DFT-LDA gives ZrRu5Si4 (space group P4/mmm) (under +1.12% shear between [001] and [100]) a density of states within about 0.2 eV of the Fermi level of 0.445 states/eV per atom. r2SCAN meta-GGA gives Mo4Mn5CrFe2 (space group C2/m) a lattice constant a of 8.016 Å, a lattice constant b of 4.651 Å, a lattice constant c of 8.265 Å, a density of 9.389 g/cm³, a mean distance to the nearest neighbour of 2.453 Å and a β of the conventional cell of 109.3 °.